formula, space group, case, theory, remark, result
extra germanium atom in amorphous hydrogenated silicon carbide (a-SiC:H) with H content of 42%, -, "charge state 0, averaged over the lowest-energy site in each cell", r2SCAN, not checked against measurements; the glass is a bond-switching model, solution energy with respect to elemental bulk Ge 1.04 eV; insertion energy relative to an isolated Ge atom -2.84 eV
monoclinic Ga2O3, -, "Li incorporated on the Ga sublattice complexed with Hf incorporated on the Ga sublattice, lowest-energy configuration for each charge state", HSE06, the supercell may bias an open shell's anisotropy; not checked against measurements, "rate of change of formation energy with (001) in-plane biaxial tensile strain at charge 0 -155 meV/%; strain coefficient of the formation energy for uniaxial stress along [100], tension positive, charge state q = 0 -45 meV/%"
Mo2 N1, I41/amd, Re interstitial migration, optB86b-vdW on r²SCAN geometries, "not checked against measurements; the host's order may not be its lowest; the perfect host can distort, which makes this less sure; a lower, disordered structure isn't counted", "barrier to long-range 3D migration 0.60 eV; transition-state solution energy of Re, highest saddle, vs. elemental bulk Re 7.28 eV"
"HfO2:Ca,Ta (3.12 and 6.25 cat%, respectively) in the monoclinic P21/c phase", -, "no applied stress, one SQS realization with cell contents Hf29Ta2CaO64", LDA, not checked against measurements, average high-frequency dielectric constant ε∞ 5.03
Hf1 O2, Pca21, "O interstitial complexed with Zr incorporated on the Hf sublattice, charge -1, spin 1/2, about C1 symmetry, nucleus: O with 1 O at 2.00 Å and 4 Hf at 2.07 to 2.88 Å, part of the defect and with the most spin", HSE06, this charge is never the stable one; the electron may be partly the host's own, p-projected spin magnetization within the atom's PAW sphere 0.477 electrons
the reaction Co(tmeda)Cl2* + SiI3* → Co(tmeda)Cl* + SiClI3* on Co/Si-terminated CoSi2(110), -, tmeda: tetramethylethylenediamine, harmonic transition-state theory on RPBE//rev-vdW-DF2, "close to its periodic image, so may depend on the cell's size; only an estimate, as no saddle converged", "200 °C forward rate constant per site at unit coverages, log10(k/s⁻¹) 4.4; 300 °C forward rate constant per site at unit coverages, log10(k/s⁻¹) 5.9; 400 °C forward rate constant per site at unit coverages, log10(k/s⁻¹) 7.0; log10 kb (s⁻¹ per site, unit coverages) at 300 °C 7.0"
hexagonal La2O3, P-3m1, "vacant O site complexed with Sr incorporated on the La sublattice, lowest-energy configuration for each charge state", r2SCAN, the supercell may bias an open shell's anisotropy; not checked against measurements, "rate of change of formation energy with (001) in-plane biaxial tensile strain at charge 0 -92 meV/%; strain sensitivity of the defect formation energy under [100] uniaxial tensile stress, signed minimum over orientations (q = 0) -26 meV/%; rate of change of the formation energy with uniaxial-stress tensile strain along [100], q = 0, highest value over orientations -14 meV/%"
"atomic N adsorbed on hydroxylated tetragonal SrTiO3(001), SrO-ended, with 3.3 OH that bridge two Sr and 3.3 lattice OH per nm²", -, coverage 0.83 per nm², ωB97M-V//r²SCAN+rVV10, "not checked against measurements; the real surface's reconstruction is left out; the surface is metastable, as it has a lower form; a bond of the surface opens", ΔE_ads (negative means binding) -1.53 eV; E_ads (vs. ½ N2) 3.48 eV
vacuum-separated HfO2 (001) slab containing 6 cation layers and constructed from the monoclinic structure (space group P21/c), -, "2×1, bare, 1 Mg for Hf and 1 O vacancy per cell (53 Å²), dopants in the cation layer just beneath the outermost one", one-shot HSE06 on r²SCAN+rVV10 orbitals and geometries, the same calculation in r2SCAN+rVV10 missed its lab check, "magnesium segregation energy relative to the mid-slab position, negative values favorable -1.012 eV per Mg"
α-quartz SiO2, P3221, "Ga on Si's site next to interstitial K, in its lowest form at each charge", HSE06, depends on the cell's size; not checked against measurements, "V_rel (q = 0) 46.6 Å³; rate of change of formation energy with (001) in-plane biaxial tensile strain at charge 0 -198 meV/%; strain sensitivity of the defect formation energy under [100] uniaxial tensile stress, signed minimum over orientations (q = 0) -130 meV/%; rate of change of the formation energy with uniaxial-stress tensile strain along [100], q = 0, highest value over orientations -63 meV/%"
N_O in amorphous Ga-Zn oxide (Ga:Zn = 5:1), -, "O site originally coordinated by three Ga atoms at 1.84, 1.88 and 1.90 Å", HSE06, "a learned potential made the glass; not checked against measurements, and a related check on crystals missed; the RPA puts such levels lower in energy; one site in one model", (-/+) defect level below the bottom of the conduction band 1.69 eV
Ru1 Ti1, Pm-3m, "zirconium impurity atoms dissolved, chemical potentials bounded by the elemental phases or spontaneous vacancy formation, competing compounds not considered", PBEsol on r²SCAN geometries, the same calculation in r2SCAN missed its lab check; this route is in doubt, "equilibrium Ea for Ti-vacancy-assisted diffusion from the ground-state site, Ru-rich 4.64 eV; Q (V_Ti mechanism, equilibrium, Ti-rich, from the most stable site) 6.15 eV"
β-Si3N4(0001) surface terminated with 6.0 NH2 and 6.0 NH per nm², -, "band of the rock of NH2 bonded to Si (5 modes per cell) at the reacting site before the step Mo(CO)6 → Mo(CO)5* + CO, slab model with a cell area of 1.5 nm²", r²SCAN+rVV10, such values missed their lab check in r2SCAN+rVV10, intensity-weighted band center in the harmonic approximation 882 1/cm; harmonic frequency with H replaced by D 706 1/cm
Al1 N1, -, "Ca incorporated on the Al sublattice complexed with Ca incorporated on the Al sublattice, charge 0, spin 1, about C1 symmetry, nucleus: Al with 4 N at 1.85 to 1.95 Å, 4.93 Å from the atom with the most spin", r²SCAN on HSE06 geometries, the isotropic part lacks core polarization, ²⁷Al isotropic hyperfine coupling constant -9.85 MHz; ²⁷Al dipolar hyperfine coupling b (A∥ = a_iso + 2b) 0.34 MHz
MoCl5/r-SnO2(110) (clean), -, "undissociated, 0.78 molecules/nm²", r²SCAN+rVV10, "the gap nearly closes, so it's sensitive to the cell and method; at best metastable, as a reacted form is lower in r2SCAN+rVV10", "energy cost of deforming the surface to its adsorbed geometry 0.76 eV; ΔE_def of the adsorbate 1.47 eV; interaction term of the adsorption energy, with adsorbate and surface in their deformed geometries -4.43 eV; change in nonlocal dispersion energy on adsorption -0.60 eV; change in zero-point energy upon adsorption 0.03 eV; harmonic wavenumber of the highest-frequency adsorbate mode 415 1/cm"
As1 B1, F-43m, "B-site Si at the 30° As-core Shockley partial, Burgers vector 1/6⟨112⟩, line along ⟨110⟩, glide plane (111), core structure: glide set, with its core atoms paired along the line, one defect per 13.5 Å of line", r2SCAN, "this method missed its lab check in Si; the clean dislocation would itself be charged; includes the potential of a charged line, which depends on the cell", "binding energy to the dislocation (positive = attractive) for a mid-gap Fermi level, charge state -1 at the core and +1 in the bulk 0.98 eV"
α-Al2O3, R-3c, "Y on Al's site next to Zr on Al's site, charge +1, atom: O with 2 Al at 1.87 to 1.88 Å, 1 Zr at 2.12 Å and 1 Y at 2.35 Å, 2.1 Å from the defect", PBEsol ΔSCF on r²SCAN geometries, such values missed their lab check, binding-energy shift of the O 1s photoemission peak from its position in the defect-free material 0.07 eV
reaction Zr(N(CH3)2)2(Cp)* → Zr(N(CH3)2)(Cp)* + N(CH3)2* on Al-terminated D023-ZrAl3(110), -, -, harmonic transition-state theory on optB88-vdW//rev-vdW-DF2, the same calculation in rev-vdW-DF2 missed its lab check on barriers, "log10 of the rate constant of the forward reaction in s⁻¹ at 200 °C 5.7; log10 of the rate constant of the forward reaction in s⁻¹ at 300 °C 7.2; log10 of the rate constant of the forward reaction in s⁻¹ at 400 °C 8.2; log10 kb (s⁻¹ per site, unit coverages) at 300 °C -0.4"
amorphous In-Zn-O with In:Zn = 2:1, -, "In atom (bonded to 6 O; 2.96 Å from the defect) at interstitial H (charge +1; as a hydroxyl; nearest metals Zn at 2.4 Å, In at 2.6 Å, In at 2.8 Å, In at 2.9 Å and In at 3.0 Å)", r2SCAN, "not checked against measurements; a learned potential made the glass; the structure isn't a minimum in HSE06; without the cell's charged background, about 0.2 eV higher per unit of positive charge; with the core hole its sign may differ", initial-state In 1s core-level shift (CLS) from the mean In binding energy in the defect-free film 0.39 eV; defect-induced initial-state shift in the In 1s binding energy of the same atom 0.04 eV
reaction Ti(CH3CH(CH3)O)4* + H* → Ti(CH3CH(CH3)O)3* + CH3CH(CH3)OH* on Si/Ti-terminated Ti5Si3(0001), -, -, r²SCAN+rVV10//rev-vdW-DF2, "this method puts whole depositions too far uphill; run without spin, with rev-vdW-DF2's change with spin added; the program warned about an electronic state", reaction energy with each species adsorbed separately 1.43 eV
Ga1 N1, -, "Si incorporated on the Ga sublattice complexed with Li incorporated on the Ga sublattice, charge +1, spin 1, about C1 symmetry, nucleus: Ga with 4 N at 1.93 to 1.98 Å, 1.94 Å from the atom with the most spin", PBEsol on HSE06 geometries, -, nuclear quadrupole coupling constant (NQCC) of gallium-69 -11.4 MHz; net spin within the atom's Voronoi cell -0.001 electrons
P42/mnm SnO2 containing 5.7×10²⁰ I atoms/cm³ in place of 1.04% of the O atoms, -, "periodic neutral dopants, r2SCAN lattice of the undoped material, dopant site symmetry m, SOC not included", r2SCAN, "not checked against measurements; another form is close in energy, and other methods may prefer it", change in energy with doping of the lowest level arising from valence band edge splitting -0.088 eV; spectral weight of the lowest VBM-derived level 22 %; energy shift upon doping of the second-lowest component of the split valence band maximum -0.045 eV; spectral weight carried by the second-lowest component of the split valence band maximum 56 %; doping shift of the third-lowest level of the split valence-band edge 0.179 eV; share of spectral weight in the third-lowest sublevel of the split VBM 15 %
"Ru(0001), with a quarter layer of O in hcp hollows (2×2)", -, "C atom (bonded to 3 H and Si; C-Si 1.89 Å) of intact adsorbed SiMe3(NEt2), coverage 0.99 per nm²", r²SCAN ΔSCF on r²SCAN+rVV10 geometries, not checked against measurements, "core-level C 1s binding-energy shift (relative to C bonded to 3 H and Si in gaseous SiMe3(NEt2), after adding the adsorbate-free surface's work function) -0.77 eV"
Ge dangling bond (backed by two Si and one Ge) with added NH2 near the interface of SiO2 on relaxed Si0.5Ge0.5(001), -, "Si0.5Ge0.5 side of interface 1, d = 0.9 Å", HSE06, one site in one model, "spin-only total magnetic moment of the supercell, charge state 0 0.00 μB"
CuAu-I ordered InGaAs2, P-4m2, "Sn on In's site next to a vacancy of As, In and Ga in alternate (001) planes (the real alloy is mostly random), charge 0, atom: As with 2 Ga at 2.49 to 2.50 Å, 1 In at 2.65 Å and 1 Sn at 2.73 Å, 2.7 Å from the defect", r2SCAN, -, net Bader charge on As in the ground state -0.68 e; Δq_Bader(As) relative to the pristine bulk 0.01 e
a-In–Ga–Zn–O with cation ratio In:Ga:Zn = 1:3:2, -, "O atom (bonded to 1 In, 1 Ga and 2 Zn; 2.90 Å from the defect) at an O vacancy (charge +2; the missing O was bonded to 1 In, 2 Ga and 1 Zn; nearest metals In at 2.1 Å, Zn at 2.3 Å, Ga at 2.4 Å, Ga at 2.4 Å and In at 2.8 Å)", LAK on r²SCAN geometries, such values missed their lab check; a learned potential made the glass, ¹⁷O quadrupolar coupling constant C_Q -2.01 MHz
Si(SiH3)2F-SiH3 silicon model cluster with its Si-Si bond oxidized by CH3C(O)OOH + HF in aqueous solution, -, stepwise oxidation by 1 molar preassociated etchant with 3 added explicit waters, PBE0-D3(BJ)/SMD//B3LYP-D4, this method missed its lab check, largest free energy barrier at 25 °C measured from the reactants or any preceding minimum 70.0 kJ mol⁻¹; base-10 logarithm of the per-bond Eyring rate in s⁻¹ at 25 °C and a pre-associated etchant concentration of 1 mol L⁻¹ 0.5
gas-phase ion-pair formation e⁻ + YEt2(NH2) → YEt(NH2)⁺ (rearranged) + C2H5⁻ + e⁻, -, -, r²SCAN-D4//ωB97X-D3(BJ), not checked against measurements, thermochemical onset at 0 K 8.15 eV
monoclinic ZrO2(010) between TiN(001) electrodes with 5.5 more O per nm², -, Ti atom (bonded to 5 N at 1.96 to 2.16 Å and 1 O at 2.16 Å; bonded to the added O; 2.2 Å into the electrode from the electrode's other outer plane) at O on N's site (4.3 Å into the electrode from the electrode's outer plane) in a stack, r2SCAN, one small model of the interface, ground-state net Bader charge on the titanium atom 1.93 e
Hf2Si2O5N2 in the amorphous state, -, "reaction Hf-N + HCl → Hf-Cl + H-N of one molecule with one Hf-N bond, at one 2.55 Å bond picked as typical, with the attacked Hf bonded to 3 N and 3 O, and the leaving N to 2 Si and 2 Hf at angles of 94°, 97° and 132° to the bond, in the product", r²SCAN+rVV10, a learned potential made the glass; other bonds change too; the molecule falls apart with no barrier; the attacked bond doesn't fully break, Bader charge on the attacked Hf atom 2.52 e; partial charge (Bader) on the leaving N -1.90 e; net atomic charge of the molecule's Cl from Bader analysis -0.70 e; Bader effective charge of the H atom that undergoes transfer 0.39 e
V_In near the Al2O3/In-terminated InP(001) interface, -, "IF 1, upper cation-terminated (001) InP face against Al2O3, depth 1.2 Å in InP, NN: 2 O, 2 P", r2SCAN, one site in one model; a metastable level in HSE06; the defect moves or rebonds away from this site; a charge may be bound only by the small cell; the same calculation in HSE06 missed its lab check, (+3/+2) charge transition level above the VBM of InP 0.39 eV
ordered GeSe0.25S0.75, P-1, "W incorporated on the Ge sublattice, atomically ordered alloy, substitution at the 2i Wyckoff site, 3 neighbouring S atoms, average site–S distance 2.44 Å", DD-RSH-CAM, "spin-orbit coupling matters here, and is left out; less sure for a partly filled d or f shell", (0/+) defect level above the top of the valence band 0.80 eV; (0/+) defect level below the bottom of the conduction band 0.77 eV